{"formula": "Hf2TaSi2Ge", "sg": "Cmmm", "xc": "PET-MAD-S 1.6 (machine-learned potential)", "remark": "without LO-TO splitting", "highest optical phonon frequency at Γ [cm⁻¹]": 351}